crystal	symmetry	functional	result
NiPdF5	P-1	r²SCAN+U	energy above hull (E_hull) 83 meV/atom; density 4.63 g cm⁻³
La4Pd5Pt2	P2/m	DFT (r2SCAN)	N(E_F) 0.52 per eV per atom
Hf2In4Ga	P4/mbm	DFT (r2SCAN)	Im ε_inter at ħω = 0.5 eV 62; Im ε_inter at ħω = 0.75 eV 40; Im ε_inter at ħω = 1 eV 43; Im ε_inter at ħω = 1.25 eV 32; Im ε_inter at ħω = 1.5 eV 31; Im ε_inter at ħω = 2 eV 21
TlReOCl4	C2/m	hybrid DFT (HSE06)	max abs(m) in Re atomic spheres 0.77 μ_B; max abs(m) in O atomic spheres 0.21 μ_B
K2NaLaF6	P21/c	DFT (r2SCAN)	principal component of the electric field gradient at the potassium site -1.45 ×10²¹ V/m²; η_Q(K) 0.79; size of the K NMR quadrupolar coupling C_Q 2.12 MHz; position of the highest-frequency peak in the potassium NQR spectrum 1.16 MHz; principal component of the electric field gradient at the sodium site 0.21 ×10²¹ V/m²; η_Q(Na) 0.93
FeScF6	Fm-3m	r²SCAN+U	density-of-states mass of conduction electrons 29 mₑ; effective density of states for electrons at T = 300 K 3.9e+21 per cm³; spacing of the two lowest conduction bands in the spin channel of the CBM 0.00 eV; m_h 19 mₑ; valence band DOS mass 28 mₑ; 300 K effective density of valence-band states N_V 3.7e+21 per cm³
CaRhPtGe2	I-4m2	DFT (r2SCAN)	plasma frequency 3.94 eV; square root of the mean-square Fermi velocity 4.46 ×10⁵ m/s; λ × ρ_0 16.1 ×10⁻¹⁶ Ω m²; smallest intraband plasma frequency 3.75 eV; plasma frequency along the direction where it is highest 4.28 eV; resistivity–mean free path product along the best axis 15.9 ×10⁻¹⁶ Ω m²
ZrCu4Ge2	P42/mnm	DFT (r2SCAN)	CIELAB lightness 75; CIELAB a* (+ red, − green) 1; colour coordinate b* 1; C*_ab 2
Tl2PuS3	P21/m	r²SCAN+rVV10	energy above hull (E_hull) 25 meV/atom; crystal binding energy relative to isolated atoms 4.08 eV per atom; density 7.57 g cm⁻³; heat of formation with spin-orbit effects included -1.103 eV per atom
La3FeGa3Ge2	P-62m	DFT (r2SCAN)	La 5d PDOS at E_F (states/eV/La atom) 0.37; La 4f PDOS at E_F (states/eV/La atom) 0.031; Fe 3d PDOS at E_F (states/eV/Fe atom) 0.39; Ga 4s PDOS at E_F (states/eV/Ga atom) 0.013; Ga 4p PDOS at E_F (states/eV/Ga atom) 0.077; Ge 4s PDOS at E_F (states/eV/Ge atom) 0.005
Ca2PbNpO6	R3	r²SCAN+U	V/N 16 Å³ per atom
LaYTeSe	R3m	r²SCAN+rVV10	V/N 29 Å³ per atom